DFT results

crystal & symmetry & case & functional & remark & result \\
\hline
NiI3 & R-3 & sheet, 1 layer & rVV10 & - & spin polarisation near the Fermi level 90.32 %; largest spin moment on one atom 0.728 μB \\
orthorhombic Co$_{3}$Pt$_{3}$Ni$_{2}$ & Immm, no. 71 & - & hybrid DFT (HSE06) & doubtful: it includes the strain energy of another functional's geometry & formation energy -0.3 eV per atom \\
Cd2Zn2SeTe3 & P3m1 & I substituting for Te (site 2 of 3), 1 in 12 & DFT (r2SCAN) & - & substitution energy 0.8 eV \\
Al3BN2P2 & P-4m2 & neutral N vacancy, 64-atom cell & DFT (PBEsol) & doubtful: the result may have an error that comes from the set-up or the analysis & largest spin moment on one atom 0.053 μB \\
monoclinic Co$_{3}$Cu$_{4}$Ni & Pm, no. 6 & - & EAM (force field) & - & volume 11 Å³ per atom \\
Be2PN3 & Cmc21 & Se substituting for N (next to 3 Be and 1 P), 1 in 18 & hybrid DFT (HSE06) & - & calculated gap between filled and empty levels 1.243 eV; largest spin moment on one atom 0.146 μB \\
tetragonal BaBe$_{2}$N$_{2}$ & I4/mcm, no. 140 & neutral native N interstitial, 30-atom supercell & hybrid DFT (HSE06) & - & calculated widest gap near the Fermi level 1.428 eV; calculated gap between filled and empty levels 1.428 eV; net spin moment of the cell 1 μB; largest spin moment on one atom 0.300 μB \\
Ta2Mo3S5Se5 & P1 & Cr substituting for Mo (next to 4 S and 2 Se), 1 in 6 & rVV10 & - & density of states within about 0.4 eV of the Fermi level 0.446 states/eV per atom \\
D03 Fe$_{3}$Ga & - & Cr substitutional on Fe (next to 8 Fe), 1 out of 24 & DFT (r2SCAN) & - & lattice constant a 5.800 Å; mean distance from the doped site to its 8 nearest neighbours 2.527 Å; change in volume per atom 0.284 % \\
orthorhombic Ba$_{2}$Se$_{3}$ & Cmc2$_{1}$, no. 36 & neutral Ba vacancy, supercell size: 30 atoms, chemical potential limit: Se-rich & r2SCAN+D3(BJ)+SOC & doubtful: it includes the strain energy of another functional's geometry & formation energy 0.5 eV \\
orthorhombic NiSiSe & Pca2$_{1}$, no. 29 & (0 1 0) face, d$_{slab}$ = 11.4 Å & hybrid DFT (HSE06) & doubtful: it includes the strain energy of another functional's geometry & surface energy 0.6 J/m² \\
Y2PtAl & P4/mmm & neutral Pt-on-Al antisite, 32-atom cell, from the pure elements & DFT (PBEsol) & - & formation energy -1.2 eV \\